formula, symmetry, theory, result
Y5Bi4Sb, Immm, hybrid DFT (HSE06), computed band-gap energy (incl. SOC) 0.00 eV
SnGa₂Te, "I4̄2d, tetragonal", r²SCAN+rVV10, pressure derivative of the band gap 133 meV/GPa; computed change in band gap per unit volumetric strain -6.23 eV; computed a_V (lowest direct gap) -6.23 eV; hydrostatic bulk modulus 46.7 GPa
Ti14TaNb, Amm2, DFT (r2SCAN), 3d-projected electron count per Ti site in the occupied bands 2.9; E_F-referenced center of mass of the occupied Ti 3d partial DOS -1.18 eV; 5d-projected electron count per Ta site in the occupied bands 4.2; E_F-referenced center of mass of the occupied Ta 5d partial DOS -1.68 eV; 4d-projected electron count per Nb site in the occupied bands 4.6; E_F-referenced center of mass of the occupied Nb 4d partial DOS -1.60 eV
AuTi₂N, "R3̄m, rhombohedral", DFT (r2SCAN), average volume per atom 13.4 Å3/atom